[r2SCAN] Bi₁₂Ta₃MoO₂₈ (space group P1, no. 1): modulus of rigidity (G) = 53 GPa, Young's modulus = 134 GPa
[r2SCAN] B2 LaCd: formation enthalpy = -0.4 eV/atom
[r2SCAN] Sr₂PdSn₆ (space group Cmce, no. 64): theoretical density = 6.42 g/cc, energy relative to competing phases = 9 meV/atom, cohesive energy per atom = 3.55 eV/atom, DOS at EF = 0.30 per eV per atom
[r2SCAN] LiSrBS₃ (space group Pnma, no. 62): modulus of rigidity (G) = 21 GPa, Young's modulus = 54 GPa
[r²SCAN0] Ca16CeZr15O48 (space group P-1): atomic volume = 13 Å³ per atom
[r2SCAN] MnIr₂ (space group Cmmm, no. 65), (111) surface plane: surface energy σ = 2.6 J/m2
[r2SCAN] MnPd4Al3 (space group R-3m): modulus of rigidity (G) = 52 GPa, Young's modulus = 141 GPa
[a fit to the RPA's screening (on r²SCAN's bands)] Ag2HgGeSe2S2 (space group C2): range-separation parameter μ = 1.22 Å⁻¹
[HSE06] InSbSe (space group Pnma): calculated band gap = 1.5 eV
[r2SCAN] TbNiGe2 (space group Cmcm), (111) surface, no spin: surface energy σ = 1.2 J/m2
[r2SCAN] LiTi2O4 (space group C2/m), (001) surface: surface energy σ = 0.7 J/m2
[r²SCAN+rVV10] Hg₂Cd₂ZnTe₅ (space group Cm, no. 8): magnetic moment per atom = 0.0 μ_B/atom